DFT results

- LaAuZnAs2 (P3m1), In substituting for Zn, 1 in 9: GGA-PBEsol substitution energy 0.6 eV
- pyrite-type SiN2, substitutional tin on the silicon site (SnSi), 1 out of 16: GGA-PBEsol substitution energy 4.8 eV
- Cu3SrO4 (Pm-3n, cubic), substitutional antimony on the copper site (SbCu), 1 out of 12: optB88-vdW (remark: doubtful: it includes the strain energy of another functional's geometry) substitution energy -0.6 eV
- RuFeIr6 (P4/mmm), Os substituting for Fe, 1 in 4: OFR2 (remark: doubtful: it includes the strain energy of another functional's geometry) substitution energy 0.0 eV